First-principles data

Q: What does PBEsol give for a (010) slab of TaNbP₂ in Pc (slab thickness = 14.1 Å)?
A: The E_vac − EF is 4.07 eV.

Q: What does revPBE+D3(BJ) give for an As-for-S substitution (As_S) (3-fold site) in a sheet of Bi₄S₃Te₃ (substituted fraction x = 1/6) (remark: doubtful: the moment doesn't fit the electron count, so bands are partly filled on this k-mesh)?
A: The net spin magnetic moment per cell is 0.697 μ_B and the maximum spin magnetic moment on a single atom is 0.086 μ_B.

Task: estimate the r²SCAN result for a Na-for-Ba substitution (Na_Ba) in Ba₂HfZrO₆ in P4/mmm (substituted fraction x = 1/6).
Answer: energy of substitution 5.21 eV

Q: What does LDA give for a Sn-for-Si substitution (Sn_Si) (site 3 of 5) in Si₅C in P6̄m2 (substituted fraction x = 1/30)?
A: The electronic DOS in a window of about ±0.4 eV centered on the Fermi energy is 0.161 states/eV per atom.